Computed values

tetragonal NiZr2N2 (space group I4/mmm)
functional: r²SCAN
formation energy per atom: -1.56 eV/atom

orthorhombic CsBa2PuO5 (space group Immm)
functional: r²SCAN
effective mass of holes in the a direction: 1.4 m_e
hole effective mass along c: 6.5 m_e
b-axis hole mass mh,b: 7.4 m_e

tetragonal Hf2VAuN (space group P4/mmm)
functional: r²SCAN
ħω_p: 3.29 eV
rms Fermi velocity ⟨v_F²⟩^(1/2): 4.54 ×10⁵ m/s
λ × ρ0: 22.1 ×10⁻¹⁶ Ω m²
smallest principal plasma frequency: 3.27 eV
maximum Drude plasma frequency: 3.34 eV
ρλ product along the best axis: 19.4 ×10⁻¹⁶ Ω m²

trigonal Sb2Br9 (space group P-3m1)
functional: r2SCAN+rVV10
remark: elastically unstable
D_calc: 3.62 g/cm³